VASP (PBE, half hole) gives the H–Si–O–Si–F dimer structure a Si 2p core-level shift of the right atom of 1.91 eV. Quantum ESPRESSO (PBE, equivalent core) predicts that a dimerized surface with F–Si–CH<sub>2</sub>–Si–Cl units has a Si 2p core-level shift of the right atom of 0.99 eV. r2SCAN ΔSCF with a full core hole gives the Cl–Si(O)–NH–Si–SH dimer structure at a strain of +1.2% a Si 2p core-level shift of the right atom of 1.10 eV. VASP (PBE, half hole) predicts that a surface made up of F–Si(O)–Si–SH dimers has a Si 2p core-level shift of the right atom of 0.37 eV. VASP (PBE, initial state) gives H–Si–NH–Si–Cl dimers at +1% strain a Si 2p core-level shift of the right atom of 0.91 eV. Quantum ESPRESSO (PBE, equivalent core) predicts that the HS–Si–CH<sub>2</sub>–Si–F surface dimer has a Si 2p core-level shift of the right atom of 1.27 eV. VASP (PBE, half hole) gives the +1% strained Si surface made up of F-Si-Si-Br dimers a Si 2p core-level shift of the right atom of 0.61 eV. r2SCAN ΔSCF with a full core hole predicts that the Br–Si–O–Si–H dimer structure has a Si 2p core-level shift of the right atom of 0.95 eV. r2SCAN ΔSCF with a full core hole gives the F–Si(O)(O)–S–Si–OH dimer under +1.5% strain a Si 2p core-level shift of the right atom of 1.38 eV. VASP (PBE, half hole) gives the Br–Si–O–Si–F dimer structure a Si 2p core-level shift of the right atom of 1.91 eV. VASP (PBE, half hole) predicts that a surface with Cl–Si(O)–Si–H dimers has a Si 2p core-level shift of the right atom of 0.02 eV. VASP (PBE, initial state) gives the NH-bridged dimer F-Si(O)-NH-Si-H (strain = +1%) a Si 2p core-level shift of the right atom of 0.13 eV. VASP (PBE, initial state) gives a surface of H<sub>2</sub>N–Si(NH)–NH–Si–NH<sub>2</sub> dimers strained by −1% a Si 2p core-level shift of the right atom of 0.58 eV. VASP (PBE, half hole) predicts that the F–Si(O)–O–Si–NH<sub>2</sub> dimer under +2% strain has a Si 2p core-level shift of the right atom of 1.36 eV. VASP (PBE, initial state) predicts that H3C–Si–Si–F dimers has a Si 2p core-level shift of the right atom of 0.79 eV. VASP (PBE, initial state) predicts that H3CO–Si(NH)–CH2–Si–H dimers has a Si 2p core-level shift of the right atom of -0.03 eV. Quantum ESPRESSO (PBE, equivalent core) gives the silicon dimer with one bromine atom at each end on a surface strained by +1.5% a Si 2p core-level shift of the right atom of 0.54 eV. VASP (PBE, initial state) predicts that the +2% strained H<sub>3</sub>C-Si-CH<sub>2</sub>-Si-H dimer structure has a Si 2p core-level shift of the right atom of -0.19 eV. VASP (PBE, half hole) gives the silicon dimer terminated by HO– (left) and –CN (right) a Si 2p core-level shift of the right atom of 0.67 eV. Quantum ESPRESSO (PBE, equivalent core) predicts that the +0.5% strained H<sub>3</sub>CO-Si-NH-Si-H dimer structure has a Si 2p core-level shift of the right atom of 0.93 eV. VASP (PBE, half hole) predicts that the HO-Si-Si-CH<sub>3</sub> dimer structure (ε = +1.5%) has a Si 2p core-level shift of the right atom of 0.23 eV. VASP (PBE, half hole) gives the H–Si(O)(O)–O–Si–F dimer under a strain of +0.5% a Si 2p core-level shift of the right atom of 2.11 eV. VASP (PBE, initial state) gives H–Si(O)–O–Si–SH dimers a Si 2p core-level shift of the right atom of 0.84 eV. VASP (PBE, initial state) predicts that a surface of H<sub>3</sub>CO-Si-Si-F dimer units has a Si 2p core-level shift of the right atom of 0.73 eV. VASP (PBE, half hole) predicts that the Si–O–Si(O) dimer capped with chlorine on the left and OCH<sub>3</sub> on the right has a Si 2p core-level shift of the right atom of 1.92 eV. r2SCAN ΔSCF with a full core hole predicts that the NC-Si(O)(O)-S-Si-H dimer configuration at ε = +0.5% has a Si 2p core-level shift of the right atom of 0.74 eV. r2SCAN ΔSCF with a full core hole predicts that the H<sub>3</sub>CO–Si(O)(O)–O–Si–F surface dimer has a Si 2p core-level shift of the right atom of 1.98 eV. r2SCAN ΔSCF with a full core hole predicts that F–Si(O)(O)–Si–H dimers at +1% strain has a Si 2p core-level shift of the right atom of 0.45 eV. VASP (PBE, half hole) gives the CH<sub>2</sub>-bridged dimer H-Si(O)-CH<sub>2</sub>-Si-Cl (strain = +2%) a Si 2p core-level shift of the right atom of 1.04 eV. r2SCAN ΔSCF with a full core hole gives NC–Si–CH2–Si–NH2 dimers at −1% strain a Si 2p core-level shift of the right atom of 0.58 eV. VASP (PBE, half hole) gives the NC–Si(O)–Si–H surface dimer a Si 2p core-level shift of the right atom of -0.06 eV. VASP (PBE, half hole) predicts that the NC-Si-Si-NH<sub>2</sub> dimer structure (ε = −2%) has a Si 2p core-level shift of the right atom of 0.69 eV.